Calculated properties

* Tl4ThSe4 in C2/m: r²SCAN+rVV10 effective mass of holes in the b direction 0.61 m₀, hole effective mass mh* at 13° from the (100) normal 0.67 m₀, hole effective mass mh* at 13° from [001] 2.3 m₀